First-principles data

At the DFT-PBEsol level, AlGa3O8Pb2 (space group P1) shows a mixing enthalpy with respect to Ama2 PbGa2O4 and Ama2 PbAl2O4 of 2.716 meV/atom.